In4SbP3 (P-43m), substitutional C impurity at the P site (CP), 1 out of 12 | r2SCAN | a-axis lattice constant 6.011 Å | ⟨d⟩ from the doped site to its 4 NNs 2.231 Å | change in average atomic volume -2.767 %
CdZrN2 (R-3m) | PBEsol | a-axis lattice constant 3.300 Å | c 15.99 Å | theoretical density 7.652 g/cm³ | average nearest-neighbor distance 2.274 Å | shortest interatomic contact 2.217 Å
ZnMgSSe (P3m1) | PBEsol | a-axis lattice constant 3.972 Å | c 6.576 Å | theoretical density 3.709 g/cm³ | average nearest-neighbor distance 2.419 Å | shortest interatomic contact 2.394 Å
α-cobalt (P6_3/mmc), substitutional Zn impurity (ZnCo), 1 out of 36 | PBEsol | a-axis lattice constant 2.458 Å | c 3.972 Å | ⟨d⟩ from the doped site to its 12 NNs 2.482 Å | change in average atomic volume 0.522 %